The Cl_i defect in tetragonal dititanium nitride [P42/mnm] (Cl kicks out one N and occupies its site, HCl and H2 partial pressures of 1 bar each, neglecting compound formation) was studied in r²SCAN (remark: not checked against measurements; the lowest interstitial has a host atom off its site, which may take a high barrier to reach; in the undisturbed crystal it would dissolve less, bind to vacancies more strongly and perhaps move faster), where its log₁₀ c_eq (dissolved Cl atoms per host atom, T = 100 °C) equals -39.6, its log₁₀ c_eq (dissolved Cl atoms per host atom, T = 400 °C) equals -24.2 and its log₁₀ c_eq (dissolved Cl atoms per host atom, T = 800 °C) equals -16.9.

The Cl_i defect in tetragonal niobium trialuminide [I4/mmm] (at 1 bar Cl2, assuming no compound formation) was studied in PBEsol on rescaled r2SCAN geometries (remark: not checked against measurements), where its log₁₀ c_eq (dissolved Cl atoms per host atom, T = 100 °C) equals -68.2, its log₁₀ c_eq (dissolved Cl atoms per host atom, T = 400 °C) equals -39.6 and its log₁₀ c_eq (dissolved Cl atoms per host atom, T = 800 °C) equals -26.3.

Cl trapped at a vacancy in Hf [P63/mmc] (vacancies in equilibrium, under 1 bar each of HCl and H2, if no compound forms) was studied in r2SCAN+rVV10 on rescaled r2SCAN geometries (remark: not checked against measurements), where its log₁₀ c_eq (dissolved Cl atoms per host atom, T = 100 °C) equals -25.0, its log₁₀ c_eq (dissolved Cl atoms per host atom, T = 400 °C) equals -15.7 and its log₁₀ c_eq (dissolved Cl atoms per host atom, T = 800 °C) equals -11.3.